Computed values

[r²SCAN+rVV10] rhombohedral YOF (0001)/rhombohedral KLuS2 (0001) interface: work of separation W_sep = 0.275 J/m2, shortest distance across the interface = 2.93 angstrom, potential step due to the interface dipole = 0.640 eV